Q: What does r²SCAN give for Mn$_4$NiRh$_2$Pd (space group No. 139)?
A: The site magnetic moment (max.) is 3.90 Bohr magnetons, the saturation magnetisation μ_0M_s is 1.91 T, the Fermi-level spin polarization magnitude is 54 % and the ferromagnetic stabilization energy relative to the lowest competing magnetic order is 56 meV per magnetic atom.

Q: What does TASK give for LiBrF$_4$ (space group No. 84)?
A: The calculated E$_g$^dir − E$_g$ (TASK) is 0.11 eV.

Q: What does HSEsol give for Ba$_2$PbWO$_6$ (space group No. 148)?
A: The calculated smallest direct band-gap energy E$_g$,dir is 2.91 eV, the ρ is 8.08 g/cm3 and the signed distance to the hull of all other phases (positive above) is 70 meV atom⁻¹.

Q: What does r²SCAN give for CaMgAu2 (space group Fm-3m)?
A: The incompressibility is 68 GPa.

Task: estimate the r²SCAN result for SrGe (space group No. 62) (element: F).
Answer: calculated electronic band gap with the voids filled by F atoms 0.00 eV

Q: What does r2SCAN+U give for K$_2$UCmO$_6$ (space group No. 139)?
A: The formation energy per atom is -2.87 eV atom⁻¹.

Q: What does GGA-PBE give for Ag$_2$CuF$_4$ (space group No. 14)?
A: The V/N is 14.8 Å³ per atom.

Task: estimate the r2SCAN+rVV10 result for Fe$_2$Ga$_3$S$_7$ (space group No. 1).
Answer: site magnetic moment (max.) 3.50 Bohr magnetons, saturation magnetisation μ_0M_s 0.00 T and ferromagnetic stabilization energy relative to the lowest competing magnetic order -90 meV per magnetic atom

Q: What does r2SCAN+rVV10 give for CsKSe (space group No. 216)?
A: The magnetic moment per atom is 0.00 Bohr magnetons per atom.

Task: estimate the r²SCAN result for CuMnF4 (space group Cc).
Answer: ρ 4.46 g/cm3, E$_{coh}$ 4.14 eV atom⁻¹ and Fermi-level density of states 0.15 per eV per atom

Q: What does r2SCAN+U give for MnFe$_4$F$_{15}$ (space group No. 5)?
A: The formation energy per atom is -2.65 eV atom⁻¹.

Q: What does GGA-PBEsol give for Na$_4$Al$_3$Si$_3$O$_{12}$(O$_2$) (space group No. 5)?
A: The formation energy per atom is -2.52 eV atom⁻¹.

Task: estimate the HSEsol result for NaAgSiS$_3$ (space group No. 9).
Answer: formation energy per atom -0.78 eV atom⁻¹

Q: What does r2SCAN+rVV10 give for β-Ag2Te (space group P21/c)?
A: The signed distance to the hull of all other phases (positive above) is -47 meV atom⁻¹.

Q: What does r²SCAN give for Mn$_4$FeIr (space group No. 65)?
A: The ρ is 9.67 g/cm3, the signed distance to the hull of all other phases (positive above) is 56 meV atom⁻¹, the E$_{coh}$ is 4.30 eV atom⁻¹ and the Fermi-level density of states is 0.45 per eV per atom.

Task: estimate the r2SCAN+U result for Li$_2$CuMn$_3$O$_8$ (space group No. 12).
Answer: ρ 4.44 g/cm3

Q: What does r²SCAN give for MoBr$_2$Cl (space group No. 15)?
A: The calculated smallest direct band-gap energy E$_g$,dir is 1.51 eV.

Task: estimate the HSE result for Ra$_2$BiTaO$_6$ (space group No. 8).
Answer: V/N 16.5 Å³ per atom

Task: estimate the r2SCAN+rVV10 result for LaIrSi-type BaPtAs.
Answer: V/N 25.4 Å³ per atom

Task: estimate the HSEsol result for Cu$_2$BH$_3$S$_4$ (space group No. 8).
Answer: calculated smallest direct band-gap energy E$_g$,dir 3.41 eV, ρ 3.31 g/cm3 and signed distance to the hull of all other phases (positive above) -11 meV atom⁻¹

Q: What does r2SCAN+U+rVV10 give for MnHfF$_6$ (space group No. 225)?
A: The magnetic moment per atom is 0.00 Bohr magnetons per atom.

Task: estimate the r2SCAN+rVV10 result for Cs$_4$SnTe$_3$ (space group No. 160).
Answer: V/N 56.9 Å³ per atom

Q: What does r2SCAN+rVV10 give for Pb2MnI6 (space group R-3m)?
A: The calculated band gap E$_g$ is 2.23 eV.

Q: What does r2SCAN with spin-orbit coupling, self-consistent give for CrThOsO$_6$ (space group No. 149)?
A: The magnetic anisotropy constant K (r²SCAN, self-consistent) is 5.50 MJ/m³ and the magnetocrystalline anisotropy energy per magnetic site in r2SCAN with self-consistent spin-orbit coupling is 1.971 meV.